Task: estimate the SevenNet-l3i5 (machine-learned potential) result for the point defect F_O in Zr5Pb3O (No. 193) (1/4 substitution).
Answer: substitution energy 0.68 eV